AgMg2InS4 in I-42m, Al on Mg's site by HSE06 (remark: further charges may be stable) -> ε(+/0) − Ev 2.76 eV, donor ionization energy (+/0) 0.06 eV